Relaxed structures from a DFT study of a Ga vacancy near the interface of Al2O3 on As-terminated In0.5Ga0.5As(001)

They can include metastable forms and reference structures, such as a clean host or a free molecule. Learned potentials proposed many of the starting structures, and made any amorphous part.

A periodic cell (Al58As56Ga23H4In24O81, charge -2, net moment 1 μB), relaxed in HSE06:
246
Lattice="11.849 0 0 0 11.7451 0 -0.5169 -0.4714 31.2563" pbc="T T T"
As 0.955 0.751 0.225
As 7.95 2.081 0.211
As 4.165 4.716 0.186
As 8.136 7.749 0.264
As 10.684 4.843 0.39
H 5.27 5.746 0.363
As 0.689 6.515 0.485
As 3.484 9.352 0.632
As 9.619 9.698 0.638
In -0.014 2.77 1.573
In 5.807 8.731 1.57
Ga 2.68 11.482 1.606
Ga 8.548 0.014 1.744
In 5.743 2.95 1.688
Ga 2.655 5.729 1.891
Ga 9.033 5.94 1.857
In 11.714 8.62 1.89
As 4.142 1.313 3.018
As 10.117 1.393 3.104
As 7.414 4.421 3.109
As 4.221 7.193 3.182
As 7.28 10.184 3.205
As 1.449 4.136 3.294
As 1.421 10.143 3.3
As 10.171 7.285 3.511
Ga 8.727 2.837 4.594
In 5.695 -0.069 4.66
Ga 2.885 2.746 4.692
In 5.755 5.728 4.713
Ga 2.839 8.649 4.687
In 11.623 11.632 4.686
In 11.759 5.657 4.8
Ga 8.687 8.757 4.781
As 1.451 1.318 6.129
As 7.359 1.373 6.092
As 4.172 10.153 6.144
As 4.214 4.217 6.183
As 10.07 4.231 6.168
As 1.483 7.204 6.184
As 7.328 7.235 6.177
As 10.078 10.189 6.213
Ga 8.709 -0.079 7.638
In 11.719 2.793 7.644
Ga 2.83 5.726 7.644
Ga 8.726 5.755 7.639
Ga 2.807 11.607 7.628
In 5.813 2.783 7.686
In 5.757 8.704 7.677
In 11.696 8.67 7.662
As 4.196 1.294 9.104
As 10.107 1.336 9.101
As 1.464 4.266 9.095
As 7.38 4.302 9.123
As 4.194 7.181 9.097
As 10.097 7.199 9.132
As 1.433 10.175 9.1
As 7.372 10.185 9.11
Ga 2.824 8.679 10.535
In -0.149 -0.108 10.62
In 5.799 -0.125 10.647
Ga 2.911 2.844 10.588
Ga 8.777 2.838 10.576
In -0.128 5.713 10.619
Ga 8.707 8.693 10.613
In 5.697 5.656 10.653
As 1.422 1.437 12.017
As 7.275 7.237 12.038
As 1.44 7.27 12.005
As 4.222 10.072 12.026
As 7.38 1.436 12.058
As 10.145 4.221 12.106
As 3.99 4.392 12.14
As 10.111 10.159 12.076
Ga 2.809 -0.127 13.326
Ga 8.662 5.731 13.415
Ga 8.767 -0.012 13.532
In 5.696 2.914 13.499
In -0.147 8.655 13.591
In -0.034 2.881 13.729
In 5.638 8.538 13.713
As 4.121 1.287 14.839
As 3.735 6.988 14.798
As 10.006 7.106 14.917
As 7.396 10.224 14.877
As 1.465 10.268 14.868
As 7.269 4.44 15.041
As 10.162 1.37 15.145
As 1.555 4.328 15.217
In 5.634 -0.209 16.336
Ga 2.898 8.789 16.272
Ga 8.784 8.764 16.321
Ga 8.684 2.957 16.429
Ga 2.663 2.502 16.489
In -0.257 5.707 16.505
In 5.372 5.765 16.477
In -0.088 -0.231 16.636
As 0.734 7.972 17.502
As 6.545 7.963 17.509
H 8.443 0.341 17.702
As 7.326 1.367 17.72
As 2.142 0.495 17.846
As 4.549 3.473 17.797
As 10.635 9.459 17.921
As 4.708 9.636 17.907
As 9.958 4.518 18.257
H 1.051 7.699 18.962
Al 2.975 3.963 19.428
O 9.574 -0.245 19.754
O 1.378 4.666 19.764
O 6.867 5.89 19.844
Al -0.198 3.741 19.851
Al 6.898 7.828 19.895
O -0.024 1.952 19.971
Al 8.623 5.701 19.969
Al 1.555 1.04 20.099
Al 7.457 1.729 20.132
O 6.93 9.584 20.217
O 4.472 0.383 20.343
O 8.759 7.473 20.409
Al 10.38 1.044 20.493
O 9.113 2.32 20.528
Al 8.292 10.664 20.509
Al 5.556 10.798 20.509
O 3.794 5.169 20.569
Al 4.504 2.021 20.668
O 2.706 2.521 20.708
O 6.129 2.804 20.696
O 7.074 0.159 20.879
Al 5.457 5.736 20.872
Al 2.108 5.842 21.042
O 5.429 7.496 21.091
O 1.098 -0.106 21.325
O 2.606 7.522 21.411
O 11.138 3.842 21.597
O 8.739 4.95 21.607
O 0.368 6.381 21.612
Al 9.811 8.252 21.655
O -0.335 8.882 21.856
O 9.111 9.883 21.881
Al 9.323 3.312 22.01
Al 4.125 8.317 21.99
O 4.699 10.033 21.977
O 10.475 0.736 22.282
Al 6.182 3.316 22.444
O 6.235 5.122 22.41
Al 1.057 7.844 22.39
Al 0.617 10.391 22.375
O 4.428 2.668 22.469
O 1.98 4.761 22.5
Al 2.703 3.172 22.628
Al 0.185 4.968 22.624
O 7.795 2.551 22.665
Al 7.918 5.888 22.904
O 9.25 7.169 22.986
O 1.896 9.392 23.038
Al 9.721 10.878 23.199
Al 11.418 1.85 23.302
O 1.239 2.432 23.275
Al 4.779 10.982 23.53
O 10.099 2.989 23.671
O 4.084 7.724 23.706
O 5.881 0.743 23.755
O 11.38 10.722 23.826
O 8.45 0.016 24.015
Al 7.457 1.479 24.016
O 3.525 0.516 24.089
O 1.225 7.288 24.089
O 6.111 3.151 24.311
O 11.437 5.163 24.312
O 7.068 7.023 24.25
O 6.105 9.995 24.339
Al 4.62 1.951 24.4
O 8.316 4.854 24.376
Al 2.566 8.565 24.545
O 9.022 9.423 24.528
O 3.216 3.288 24.587
Al 8.786 7.704 24.623
Al 5.366 7.177 24.769
O 3.747 9.972 24.826
Al 9.952 4.281 24.881
Al 7.683 10.431 24.929
O -0.011 1.4 24.977
Al 6.664 4.65 25.068
Al 1.545 2.398 25.161
O 5.086 5.474 25.247
Al 0.815 6.067 25.312
Al -0.13 -0.274 25.383
Al 3.013 -0.291 25.641
O 7.892 1.669 25.802
Al 3.58 4.598 25.778
O 2.474 5.9 25.934
O 1.348 10.745 25.931
O 9.566 6.976 25.959
Al 5.292 9.844 25.957
O 4.927 1.978 26.24
O 0.995 3.688 26.206
O 2.453 1.304 26.256
O 5.304 8.087 26.298
O 2.223 8.438 26.305
O 9.858 3.452 26.437
O 10.335 0.061 26.477
Al 9.514 1.671 26.594
O 7.081 10.242 26.568
Al 6.541 2.353 26.727
O 6.812 4.115 26.723
O 0.299 6.702 26.896
O 4.401 11.108 26.853
Al 10.593 7.544 27.232
O 11.144 9.246 27.26
Al 1.137 9.556 27.33
O 3.496 3.852 27.432
Al 3.495 2.032 27.507
Al 2.145 6.984 27.457
Al 1.115 3.657 27.945
Al 5.2 7.618 28.032
Al 10.625 10.824 27.973
O 3.829 6.527 28.24
Al 7.678 10.02 28.227
Al 9.69 3.711 28.288
Al 6.755 4.853 28.322
O 9.369 1.938 28.361
O 6.889 2.028 28.391
O 6.584 6.586 28.416
O 8.391 8.471 28.372
O 0.461 11.12 28.374
O 1.847 2.125 28.591
O 11.357 4.1 28.649
O 1.782 8.449 28.644
Al 4.745 11.22 28.613
O 8.46 4.915 28.742
O 1.683 5.282 28.689
O 9.037 11.119 28.68
O 10.341 6.755 28.822
O 4.704 9.157 28.764
O 4.448 1.337 28.875
Al 3.612 4.887 28.954
O 6.539 11.176 28.981
Al 8.438 6.867 29.092
Al 7.985 0.81 29.176
O 5.424 4.098 29.183
O 2.979 11.036 29.167
Al 1.555 0.458 29.336
Al -0.089 5.719 29.339
Al 3.065 9.276 29.574
Al 5.667 2.356 29.67
H 9.521 9.432 30.464

A periodic cell (Al58As56Ga23H4In24O81, charge -3), relaxed in HSE06:
246
Lattice="11.849 0 0 0 11.7451 0 -0.5169 -0.4714 31.2563" pbc="T T T"
As 0.951 0.756 0.221
As 7.942 2.088 0.206
As 4.158 4.712 0.181
As 8.129 7.75 0.259
As 10.675 4.837 0.383
H 5.263 5.74 0.367
As 0.678 6.514 0.487
As 3.472 9.35 0.628
As 9.612 9.697 0.64
In -0.024 2.769 1.58
In 5.79 8.728 1.582
Ga 2.666 11.476 1.612
Ga 8.54 0.013 1.75
In 5.732 2.942 1.698
Ga 2.645 5.724 1.891
Ga 9.021 5.934 1.853
In 11.698 8.613 1.905
As 4.128 1.304 3.022
As 10.106 1.39 3.107
As 7.402 4.418 3.11
As 4.205 7.186 3.186
As 7.268 10.184 3.205
As 1.439 4.136 3.296
As 1.406 10.14 3.307
As 10.152 7.274 3.516
Ga 8.716 2.833 4.605
Ga 2.87 2.741 4.702
In 5.738 5.719 4.723
Ga 2.82 8.639 4.702
In 11.609 11.629 4.701
In 5.679 11.666 4.675
In 11.747 5.653 4.814
Ga 8.667 8.75 4.792
As 1.436 1.32 6.137
As 7.345 1.368 6.095
As 4.201 4.204 6.19
As 10.058 4.226 6.178
As 1.47 7.194 6.2
As 7.301 7.232 6.184
As 4.153 10.142 6.153
As 10.06 10.181 6.216
Ga 8.692 -0.088 7.65
Ga 8.703 5.751 7.649
Ga 2.786 11.599 7.64
In 5.8 2.771 7.705
In 11.717 2.803 7.672
Ga 2.82 5.709 7.671
In 5.72 8.682 7.707
In 11.676 8.665 7.681
As 4.179 1.28 9.113
As 10.092 1.335 9.102
As 1.444 4.276 9.132
As 7.362 4.298 9.135
As 4.149 7.177 9.132
As 10.07 7.188 9.13
As 1.419 10.169 9.102
As 7.345 10.177 9.113
In -0.164 -0.117 10.621
Ga 2.913 2.841 10.611
Ga 8.771 2.834 10.59
Ga 2.684 8.613 10.603
Ga 8.69 8.687 10.615
In 5.771 -0.151 10.67
In 5.664 5.64 10.674
In -0.108 5.811 10.669
As 1.426 1.411 12.025
As 7.267 7.216 12.045
As 4.184 10.029 12.024
As 7.389 1.401 12.06
As 10.155 4.228 12.094
As 1.578 7.092 12.142
As 10.1 10.146 12.074
As 4.009 4.347 12.189
Ga 2.807 -0.159 13.351
Ga 8.669 5.714 13.426
In -0.094 8.587 13.439
Ga 8.773 -0.045 13.518
In 5.718 2.871 13.488
In -0.028 2.876 13.717
In 5.614 8.504 13.716
As 1.446 10.21 14.85
As 4.133 1.263 14.855
As 3.755 6.916 14.853
As 10.034 7.116 14.88
As 7.397 10.195 14.868
As 7.283 4.403 15.049
As 10.178 1.343 15.132
As 1.568 4.287 15.25
In 5.646 -0.242 16.334
Ga 8.807 8.743 16.301
Ga 2.9 8.757 16.267
Ga 8.705 2.924 16.413
Ga 2.664 2.443 16.515
In -0.26 5.703 16.478
In 5.43 5.745 16.505
In -0.081 11.471 16.616
As 0.733 7.952 17.51
As 6.578 7.958 17.524
H 8.461 0.312 17.706
As 7.347 1.34 17.714
As 2.135 0.439 17.862
As 4.554 3.41 17.859
As 10.633 9.435 17.923
As 4.721 9.617 17.921
As 9.958 4.521 18.255
H 1.039 7.66 18.97
Al 2.96 3.979 19.428
O 9.587 -0.247 19.764
Al -0.202 3.75 19.847
O 1.37 4.685 19.766
O 6.874 5.895 19.858
Al 6.908 7.834 19.904
O -0.018 1.96 19.968
Al 8.63 5.702 19.967
Al 1.558 1.042 20.099
Al 7.475 1.728 20.12
O 6.936 9.587 20.238
O 4.491 0.409 20.34
O 8.765 7.474 20.42
Al 10.392 1.047 20.493
O 9.125 2.321 20.532
Al 8.299 10.668 20.513
Al 5.558 10.81 20.494
Al 4.524 2.07 20.558
O 3.791 5.186 20.565
O 2.692 2.53 20.704
O 6.167 2.821 20.684
O 7.086 0.165 20.88
Al 5.458 5.742 20.877
Al 2.108 5.857 21.041
O 5.433 7.502 21.101
O 1.095 -0.091 21.339
O 2.606 7.536 21.416
O 11.147 3.841 21.602
O 8.75 4.954 21.609
O 0.369 6.389 21.622
Al 9.816 8.258 21.659
O -0.331 8.89 21.861
O 9.117 9.889 21.889
Al 9.327 3.315 22.011
Al 4.129 8.329 21.986
O 4.694 10.048 21.97
O 10.479 0.744 22.286
O 4.438 2.69 22.441
Al 6.185 3.315 22.43
O 6.241 5.127 22.416
Al 1.059 7.853 22.395
Al 0.616 10.399 22.379
O 1.988 4.767 22.494
Al 2.711 3.17 22.584
Al 0.194 4.969 22.624
O 7.803 2.559 22.673
Al 7.924 5.892 22.899
O 9.255 7.175 22.992
O 1.895 9.403 23.044
Al 9.726 10.897 23.195
Al 11.429 1.864 23.294
O 1.249 2.447 23.267
Al 4.78 10.998 23.52
O 10.106 2.995 23.674
O 4.086 7.738 23.705
O 5.882 0.752 23.756
O 11.38 10.728 23.831
O 8.451 0.023 24.017
Al 7.458 1.488 24.017
O 3.525 0.53 24.083
O 1.231 7.296 24.093
O 6.114 3.157 24.307
O 11.442 5.17 24.312
O 7.071 7.027 24.254
O 6.104 10.004 24.333
Al 4.621 1.967 24.385
O 8.322 4.863 24.375
Al 2.57 8.575 24.545
O 9.021 9.426 24.537
O 3.225 3.296 24.585
Al 8.787 7.708 24.626
Al 5.368 7.186 24.767
O 3.748 9.987 24.823
Al 9.957 4.288 24.879
Al 7.683 10.436 24.924
O 0.004 1.411 24.968
Al 1.559 2.413 25.148
Al 6.665 4.66 25.056
O 5.088 5.484 25.244
Al 0.822 6.07 25.312
Al -0.123 -0.258 25.381
Al 3.016 -0.276 25.636
O 7.894 1.679 25.803
Al 3.583 4.606 25.773
O 2.481 5.911 25.935
O 1.353 10.756 25.93
O 9.569 6.981 25.962
Al 5.291 9.857 25.95
O 4.928 1.989 26.235
O 1.004 3.702 26.198
O 2.455 1.316 26.254
O 5.304 8.1 26.295
O 2.229 8.45 26.305
O 9.862 3.462 26.438
O 10.343 0.079 26.477
Al 9.514 1.683 26.595
O 7.079 10.253 26.564
Al 6.54 2.366 26.721
O 6.813 4.128 26.714
O 0.304 6.712 26.892
O 4.402 11.119 26.851
Al 10.598 7.552 27.23
O 11.147 9.257 27.259
Al 1.141 9.568 27.328
O 3.496 3.863 27.431
Al 3.499 2.043 27.501
Al 2.148 6.994 27.456
Al 1.121 3.669 27.938
Al 5.2 7.63 28.029
Al 10.628 10.836 27.97
O 3.831 6.539 28.241
Al 7.678 10.031 28.222
Al 9.693 3.722 28.291
Al 6.757 4.865 28.313
O 9.37 1.95 28.362
O 6.89 2.04 28.386
O 6.585 6.598 28.408
O 8.391 8.482 28.37
O 0.465 11.131 28.371
O 1.848 2.136 28.587
O 11.362 4.111 28.644
O 1.783 8.46 28.643
Al 4.746 11.231 28.61
O 8.461 4.928 28.735
O 1.684 5.296 28.685
O 9.038 11.13 28.673
O 10.345 6.765 28.82
O 4.704 9.169 28.763
O 4.45 1.349 28.872
Al 3.615 4.897 28.954
O 6.539 11.186 28.976
Al 8.439 6.878 29.091
Al 7.984 0.821 29.175
O 5.427 4.112 29.178
O 2.98 11.048 29.167
Al 1.556 0.47 29.336
Al -0.088 5.728 29.341
Al 3.066 9.287 29.576
Al 5.669 2.369 29.669
H 9.52 9.433 30.467

A periodic cell (Al116As112Ga47H8In48O162, charge +3), relaxed in HSE06:
493
Lattice="11.849 11.7451 0 -11.849 11.7451 0 -0.5169 -0.4714 31.2563" pbc="T T T"
As 4.155 4.727 0.216
As -10.926 12.459 0.229
As 0.92 12.458 0.227
As 4.157 16.473 0.219
As -3.727 7.731 0.279
As -3.891 13.8 0.263
As 7.953 13.797 0.252
As -3.726 19.477 0.278
As -1.207 4.836 0.407
H 5.256 5.76 0.409
As -1.207 16.573 0.41
H 5.257 17.506 0.412
As 0.662 6.497 0.503
As 0.663 18.233 0.508
As -8.388 9.341 0.641
As 3.454 9.344 0.635
As -2.247 9.685 0.651
As 9.605 9.684 0.651
In -0.05 2.748 1.546
In -6.053 8.718 1.54
In 5.791 8.721 1.527
Ga -9.19 11.469 1.607
Ga 2.659 11.473 1.604
In -0.049 14.488 1.553
In -6.121 14.686 1.665
In 5.728 14.688 1.665
Ga -3.322 11.736 1.761
Ga 8.524 11.737 1.752
Ga 2.621 5.72 1.901
Ga -2.845 5.929 1.879
In -0.149 8.61 1.876
Ga 2.624 17.459 1.912
Ga -2.846 17.669 1.877
In -0.148 20.348 1.877
As -7.727 13.059 3.006
As 4.116 13.063 3.005
As -4.472 4.404 3.115
As -1.76 13.13 3.117
As 10.084 13.134 3.105
As -4.47 16.144 3.117
As 4.185 7.202 3.168
As -4.605 10.163 3.213
As 7.236 10.165 3.201
As 4.192 18.942 3.181
As 1.413 4.106 3.282
As 1.394 10.13 3.298
As 1.411 15.845 3.294
As 1.395 21.87 3.299
As -1.704 7.295 3.513
As -1.706 19.035 3.513
In 11.582 11.612 4.643
In -6.195 11.664 4.63
In 5.65 11.665 4.622
Ga -3.16 14.569 4.585
Ga 8.686 14.572 4.575
In -0.132 5.639 4.747
In 5.708 5.722 4.665
Ga 2.801 8.635 4.668
In -0.26 11.611 4.659
Ga -9.003 14.462 4.664
Ga 2.848 14.458 4.68
In 5.718 17.465 4.686
Ga 2.806 20.38 4.676
Ga -3.198 8.751 4.772
Ga 8.644 8.753 4.755
In -0.135 17.381 4.758
As -1.827 4.24 6.148
As 4.172 4.208 6.146
As -7.72 10.159 6.14
As 4.122 10.158 6.135
As -10.433 13.023 6.109
As 1.421 13.013 6.135
As -4.531 13.094 6.084
As 7.311 13.097 6.072
As -4.57 18.962 6.148
As -4.557 7.218 6.169
As 1.443 7.176 6.158
As -1.804 10.186 6.21
As 10.031 10.189 6.191
As -1.827 15.979 6.165
As 4.169 15.952 6.159
As 1.45 18.912 6.159
In -0.187 2.764 7.547
Ga 2.788 5.692 7.573
Ga -3.165 5.751 7.611
In -6.13 8.701 7.625
In -0.18 8.652 7.6
In 5.724 8.71 7.604
Ga -9.097 11.585 7.618
Ga 2.761 11.564 7.641
Ga -3.181 11.654 7.61
Ga 8.663 11.663 7.591
In -6.09 14.52 7.62
In -0.172 14.515 7.576
In 5.763 14.517 7.625
Ga 2.793 17.441 7.601
Ga -3.187 17.503 7.598
In -0.179 20.41 7.568
As 1.388 4.256 9.032
As 4.138 7.178 9.037
As -4.535 4.289 9.088
As -1.784 7.215 9.106
As -10.453 10.114 9.086
As 1.404 10.089 9.137
As -4.52 10.171 9.088
As 7.317 10.179 9.081
As -7.711 13.067 9.089
As -1.783 13.083 9.069
As 4.138 13.056 9.1
As 10.061 13.085 9.052
As -4.54 16.031 9.102
As 1.402 15.997 9.06
As 4.135 18.926 9.057
As -1.792 18.961 9.057
Ga -3.143 2.815 10.489
Ga 2.709 2.779 10.49
In -0.231 5.654 10.523
In 5.676 5.745 10.547
Ga 2.791 8.565 10.54
Ga 8.731 8.733 10.508
In -0.207 11.605 10.541
In 11.643 11.605 10.509
Ga -3.136 14.563 10.511
Ga 2.774 14.554 10.532
In -0.226 17.451 10.504
Ga 2.758 20.352 10.521
Ga -3.161 8.705 10.562
In -6.121 11.603 10.565
In 5.745 11.625 10.58
In 5.697 17.485 10.56
As 1.363 1.366 11.979
As -1.808 4.217 12.027
As 4.068 4.244 12.049
As -4.559 7.228 12.005
As -7.69 10.053 11.962
As 4.128 10.059 12.021
As 10.08 10.183 12.044
As 1.368 13.128 11.983
As 7.365 13.148 12.011
As -4.523 13.153 11.983
As -1.781 15.974 12.021
As -4.505 18.939 11.964
As 1.361 18.884 11.982
As 1.407 7.071 12.057
As -1.766 10.157 12.052
As 4.125 15.989 12.052
In 6.125 9.027 13.292
Ga -9.065 11.581 13.284
Ga 2.742 11.621 13.344
Ga -3.215 5.711 13.399
Ga -3.155 17.466 13.415
In -0.162 2.839 13.524
In -0.205 8.608 13.514
Ga -3.156 11.714 13.454
Ga 8.85 11.832 13.473
In -6.069 14.58 13.546
In 5.812 14.609 13.528
Ga 2.663 17.398 13.479
In -0.16 20.404 13.452
As 2.907 5.793 13.595
In -6.137 8.643 13.555
In -0.185 14.556 13.563
As -10.432 10.242 14.795
As 1.338 10.271 14.808
As -7.708 12.988 14.764
As 4.196 12.962 14.769
As -1.911 7.154 14.872
As -4.517 10.279 14.867
As -1.824 18.886 14.854
As 3.981 18.874 14.902
As 1.402 4.349 15.043
As 7.527 10.404 14.969
As -4.55 16.186 15.031
As -4.545 4.433 15.052
As -1.847 13.181 15.058
As 1.372 15.954 15.137
As -1.658 1.431 15.154
Ga -3.189 8.759 16.268
Ga -9.007 8.865 16.257
Ga 2.821 14.223 16.335
Ga -9.074 14.312 16.31
Ga -2.952 20.551 16.265
In -6.26 11.55 16.395
In 5.712 11.656 16.436
Ga -3.101 3.022 16.478
In -0.268 5.959 16.505
In -0.39 11.522 16.452
Ga -3.199 14.704 16.516
In -0.303 17.523 16.501
In 5.458 17.459 16.526
In -11.92 11.53 16.57
In -6.126 17.393 16.791
Ga 2.478 9.924 16.959
As 6.506 8.06 17.434
As -5.334 7.952 17.505
As 0.744 19.737 17.488
As 0.623 8.239 17.652
H -3.449 12.107 17.737
As 1.846 12.267 17.702
As -9.724 12.381 17.712
As -7.308 15.287 17.684
As 4.544 15.25 17.709
H 8.498 12.165 17.767
As -4.571 13.127 17.8
As 7.39 13.201 17.798
As -7.201 9.581 17.851
As -1.443 9.559 17.892
As -1.181 21.239 17.923
As 4.741 9.739 17.98
As -1.791 4.582 18.236
As -1.851 16.256 18.252
H 1.067 19.457 18.941
H 0.758 7.876 19.117
Al 3.03 3.945 19.44
Al 3.024 15.711 19.422
O 1.437 4.673 19.748
O 9.627 11.523 19.741
O -4.956 5.914 19.816
O -2.254 11.578 19.754
O 1.422 16.422 19.752
O -4.968 17.647 19.759
O 0.008 1.98 19.938
Al -0.137 3.764 19.875
Al -4.927 7.862 19.902
Al 6.924 7.85 19.879
O 0.022 13.72 19.937
Al -0.143 15.507 19.887
Al -3.201 5.737 19.98
Al -10.272 12.808 20.029
Al -3.207 17.46 19.979
O 6.98 9.615 20.146
Al 1.577 12.774 20.068
O -4.894 9.638 20.169
Al -4.38 13.5 20.247
O -7.304 12.073 20.32
O 4.506 12.078 20.314
Al 7.465 13.514 20.254
O -3.066 7.508 20.391
O 2.765 14.18 20.433
O -3.078 19.236 20.378
Al -1.429 1.073 20.502
O -2.702 2.359 20.518
O 3.847 5.165 20.534
Al -3.494 10.689 20.508
Al 8.351 10.686 20.504
Al -1.435 12.846 20.518
O -2.712 14.125 20.53
O -9.061 14.203 20.512
O 3.835 16.915 20.538
Al 5.63 10.806 20.586
Al -6.186 10.829 20.674
O -5.79 14.522 20.726
O 6.053 14.524 20.716
Al -7.372 13.663 20.827
Al 4.462 13.684 20.781
Al -6.364 5.763 20.865
Al 5.493 5.752 20.855
O 7.124 11.906 20.923
Al 2.158 5.843 21.039
O -4.702 11.916 20.988
Al 2.149 17.593 21.041
O -6.386 7.529 21.079
O 5.475 7.518 21.055
O -10.712 11.624 21.223
O 1.136 11.61 21.262
O 2.661 7.523 21.395
O 2.65 19.27 21.402
O -0.679 3.875 21.598
O -3.096 4.976 21.601
O 0.418 6.389 21.587
O -0.683 15.619 21.607
O -3.106 16.723 21.606
O 0.405 18.14 21.595
Al -2.005 8.257 21.666
Al -2.004 20.002 21.651
O -0.299 8.883 21.834
O -0.301 20.64 21.822
O -2.695 9.892 21.866
O 9.144 9.886 21.864
Al -2.504 3.341 22.018
Al -7.696 8.326 22.018
Al 4.169 8.318 22.007
O -7.089 10.039 22.041
O 4.764 10.03 22.006
Al -2.51 15.091 22.036
O -1.326 0.774 22.276
Al -11.193 10.416 22.337
O -1.325 12.538 22.288
O -5.609 5.133 22.389
Al 1.102 7.856 22.376
Al 0.645 10.399 22.365
O -5.601 16.883 22.378
Al 1.094 19.613 22.374
O 2.014 4.784 22.507
O -7.477 14.416 22.514
O 4.345 14.431 22.48
Al -5.687 15.084 22.47
Al 6.148 15.08 22.457
O 2.006 16.538 22.514
Al 0.207 5.004 22.637
O -4.061 14.31 22.639
O 7.78 14.303 22.61
Al 0.2 16.756 22.645
Al 2.735 3.268 22.903
Al -3.929 5.901 22.924
Al 2.735 15.035 22.934
Al -3.926 17.656 22.931
O -2.577 7.175 22.982
O -9.909 9.414 23.009
O 1.936 9.401 23.019
O -2.569 18.924 22.974
Al -2.121 10.848 23.234
Al 9.74 10.85 23.22
Al -0.428 1.874 23.344
O 1.253 2.459 23.352
Al -0.428 13.631 23.357
O 1.254 14.213 23.364
Al -7.051 10.983 23.604
Al 4.803 10.983 23.571
O -1.752 3.019 23.674
O -7.741 7.728 23.719
O 4.122 7.721 23.708
O -5.955 12.512 23.739
O 5.893 12.516 23.715
O -1.746 14.78 23.691
O -0.443 10.731 23.81
O -0.429 22.483 23.797
O -3.374 11.78 24.018
O 8.476 11.78 23.996
Al -4.371 13.238 24.017
Al 7.478 13.238 23.999
O 1.253 7.297 24.072
O -8.299 12.267 24.143
O 3.553 12.263 24.134
O 1.24 19.065 24.076
O -4.762 7.06 24.226
O 7.096 7.073 24.219
O -0.39 5.177 24.322
O -5.741 14.912 24.31
O 6.103 14.906 24.297
O -0.389 16.934 24.333
O -3.54 4.858 24.384
O -5.712 10.032 24.394
O 6.142 10.037 24.373
O -3.538 16.613 24.393
O -2.804 9.449 24.511
O 9.059 9.454 24.507
Al -7.197 13.68 24.476
Al 4.654 13.672 24.474
Al -3.046 7.725 24.619
Al -9.267 8.585 24.555
Al 2.59 8.572 24.552
Al -3.032 19.477 24.614
O 3.248 3.314 24.673
O 3.257 15.059 24.683
Al -6.454 7.191 24.791
Al 5.404 7.19 24.786
O 3.776 9.966 24.839
Al -1.888 4.309 24.906
O -8.079 9.971 24.857
Al -1.886 16.068 24.923
O -0.035 1.393 25.012
Al -4.13 10.464 24.976
Al 7.725 10.465 24.958
O -0.034 13.133 25.017
Al -5.174 4.628 25.11
Al -5.166 16.372 25.125
Al 1.507 2.372 25.262
O 5.126 5.489 25.278
Al 0.821 6.112 25.322
Al 1.505 14.109 25.272
O 5.117 17.233 25.278
Al 0.815 17.882 25.326
Al -11.98 11.447 25.39
Al -0.135 11.445 25.399
Al -8.821 11.444 25.69
Al 3.032 11.436 25.678
O -3.949 13.419 25.81
O 7.901 13.416 25.794
Al 3.619 4.633 25.855
O 2.47 5.895 25.948
O -2.266 6.984 25.946
O -10.49 10.737 25.929
O 1.359 10.736 25.925
Al 3.614 16.381 25.863
O 2.461 17.64 25.949
O -2.255 18.728 25.94
Al -6.52 9.847 26.01
Al 5.334 9.848 25.989
O 0.978 3.665 26.276
O -6.513 8.09 26.322
O 5.339 8.092 26.315
O 2.232 8.431 26.305
O -9.38 13.04 26.305
O 2.476 13.032 26.302
O -6.893 13.713 26.283
O 4.961 13.704 26.277
O 0.978 15.398 26.286
O 2.228 20.176 26.309
O -1.987 3.457 26.446
O -1.529 11.785 26.486
O 10.323 11.781 26.476
O -1.99 15.208 26.459
Al -2.316 1.666 26.595
O -4.726 10.248 26.608
O 7.129 10.245 26.59
Al -2.318 13.416 26.609
Al -5.281 14.073 26.787
Al 6.573 14.07 26.775
O -5.031 15.836 26.768
O 6.816 15.834 26.755
O 0.301 6.716 26.907
O -7.426 11.106 26.889
O 4.425 11.098 26.878
O 0.298 18.466 26.919
Al -1.263 7.552 27.246
O -0.7 9.251 27.261
Al 1.141 9.548 27.334
Al -1.27 19.302 27.255
O -0.698 20.997 27.265
Al 1.141 21.293 27.339
O 3.523 3.853 27.476
Al 2.149 6.983 27.476
O 3.526 15.594 27.478
Al 2.148 18.729 27.482
Al -8.344 13.779 27.562
Al 3.509 13.773 27.558
Al 1.11 3.65 28.008
Al -1.212 10.822 27.994
Al 10.641 10.826 27.988
Al 1.11 15.39 28.015
Al -6.635 7.61 28.056
Al 5.212 7.614 28.05
O 3.84 6.519 28.243
O 3.84 18.261 28.245
Al -2.151 3.701 28.304
Al -4.145 10.009 28.271
Al 7.711 10.005 28.253
Al -2.152 15.45 28.32
O -2.463 1.924 28.362
Al -5.087 4.838 28.356
O -5.255 6.573 28.436
O 6.593 6.58 28.437
O -3.434 8.454 28.382
O 8.428 8.45 28.364
O -11.368 11.123 28.371
O 0.479 11.12 28.37
O -2.465 13.673 28.376
O -4.936 13.762 28.447
O 6.916 13.761 28.436
Al -5.088 16.59 28.365
O 1.868 2.125 28.639
O 1.788 8.446 28.648
Al 4.766 11.205 28.644
O 1.871 13.865 28.639
O -0.494 4.096 28.698
O 1.686 5.289 28.715
O -2.787 11.108 28.727
O 9.064 11.105 28.719
Al -7.085 11.214 28.655
O -0.492 15.841 28.707
O 1.689 17.03 28.718
O 1.792 20.193 28.654
O -3.379 4.905 28.757
O -1.504 6.75 28.832
O -7.134 9.149 28.788
O 4.714 9.151 28.786
O -3.381 16.656 28.767
O -1.503 18.494 28.839
O -7.381 13.077 28.913
O 4.473 13.069 28.906
Al 3.62 4.893 28.992
O -5.289 11.164 29.019
O 6.564 11.158 29.003
Al 3.623 16.634 28.994
Al -3.404 6.849 29.103
Al -3.402 18.598 29.106
O -8.856 11.036 29.197
O 2.992 11.033 29.187
Al -3.841 12.539 29.216
Al 8.008 12.535 29.205
O -6.413 15.836 29.234
O 5.439 15.831 29.231
Al -0.086 5.728 29.351
Al -10.286 12.192 29.358
Al 1.564 12.188 29.355
Al -0.082 17.474 29.353
Al -8.777 9.274 29.586
Al 3.068 9.273 29.581
Al -6.17 14.095 29.712
Al 5.684 14.088 29.703
H -2.364 9.435 30.476
H -2.361 21.178 30.475
